The reaction [C2H3O2]* + Ta(NMe2)5 → NMe2* + [C2H3O2]Ta(NMe2)4 (Ta(NMe2)5 = pentakis(dimethylamido)tantalum) at a full inhibitor layer of acetic acid (bound by AcOH + OH* → C2H3O2* + H2O; 0.7 per nm²) on methylated amorphous SiO2 (a model of SiOCH), with 2.8 Si-CH3 and 1.4 OH per nm² (1.45 nm² cell, gas at 10 Pa) was studied in transition-state theory on rev-vdW-DF2//r2SCAN+rVV10 (remark: not checked against measurements; one patch of a glass that a learned potential made; the slab may have a lower form; with estimated vibrations), where its log10 of the forward rate constant from the adsorbed state (s⁻¹) at 250 °C equals -6.5.